- Si, F–O defect pair (F_i–O_i), charge 0, spin 1/2, about Cs symmetry, nucleus: Si with 4 Si at 2.34 to 2.36 Å, 5.39 Å from the atom with the most spin, mean of 2 alike: hybrid DFT (HSE06) (remark: this charge is never the stable one; the isotropic part lacks core polarization) isotropic ²⁹Si hyperfine coupling a -53.7 MHz, axial ²⁹Si hyperfine coupling b (A∥ = a + 2b) -3.18 MHz
- gas-phase reaction CoCp(chd) → CoCp + chd, chd: 1,3-cyclohexadiene: r²SCAN-D4//PBE0-D3(BJ) (remark: not checked against measurements) bond dissociation enthalpy at 298 K 311.1 kJ/mol
- [Ni(H3SiO4)2(H2O)4] species in an aqueous medium, octahedral, triplet, ligand bound by 1 O and 1 OH, protonated at O ×5 and coordinated O; ligand, in any protonation state: silicate: ωB97M-V/SMD//B3LYP-D4 with 12 explicit outer waters total intrinsic atomic orbital charge on the outer waters 0.14 e
- interstitial hydrogen in amorphous InGaZnO4 quenched at 270 K/ps, 168-atom cell, configuration 7: HSE06 + transition-state theory with r²SCAN prefactors (remark: a learned potential made the glass; the activation energy is too high, to judge by measurements) activation energy of the defect's diffusivity (charge +1, 100 to 400 °C) 1.28 eV, log10 of the diffusivity's Arrhenius prefactor in cm²/s (charge +1, 100 to 400 °C) -0.8
- In2O3 in the amorphous state, In atom (bonded to 5 O; to 6 O without the defect; 3.84 Å from the defect) at an O vacancy (charge +2; the missing O was bonded to 3 In; nearest metals In at 2.5 Å, In at 2.9 Å, In at 3.2 Å, In at 3.6 Å and In at 3.8 Å): DFT (r2SCAN) (remark: such values missed their lab check, which had only other elements; a learned potential made the glass; includes a lasting rearrangement of the glass) quadrupole coupling C_Q of ¹¹⁵In -211 MHz, field-gradient asymmetry η 0.24
- amorphous SiO2 with 4.1 OH per nm², reaction O-H* + HfCl4 → O-HfCl3* + HCl at a full inhibitor layer of bis(dimethylamino)dimethylsilane (bound by SiMe2(NMe2)2 + H* → SiC4H12N* + C2H7N; 2.1 per nm²), less one molecule per cell,, 1.45 nm² cell, gas at 10 Pa: transition-state theory on ωB97M-V//r²SCAN+rVV10 (remark: not checked against measurements; an unconfirmed saddle; one patch of a glass that a learned potential made; the reference layer relaxed to a lower form; the slab has a lower form; with estimated vibrations) log10 of the net rate per site in s⁻¹, ignoring competing reactions (150 °C) 4.0, log10 of the net rate per site in s⁻¹, ignoring competing reactions (250 °C) 4.1, log10 of the net rate per site in s⁻¹, ignoring competing reactions (350 °C) 4.0
- TiN (100), bare, reaction InCp → In* + C5H5* (InCp = (cyclopentadienyl)indium), A = 1.16 nm², P = 10 Pa: transition-state theory on rev-vdW-DF2//r²SCAN+rVV10 (remark: this method missed its lab check on sticking probabilities; a lower path may exist) log10 of the reverse rate constant in s⁻¹ (250 °C) 5.1
- CoSi2/F/CoSi2 stack (fluorite (111) leads, both Si-terminated, 11.4 F atoms/nm²), stack given from the bottom upwards, close-packed rows parallel, two leads in alignment: r²SCAN + Landauer transport (remark: this method missed its lab check on sharp joins of pure metals; an idealized interface; tunneling, so only an order of magnitude; a lower structure may exist) specific resistance 227 fΩ m², mean electron reflection probability 99.5 %, Landauer conductance per area 0.004387 ×10¹⁵ S/m²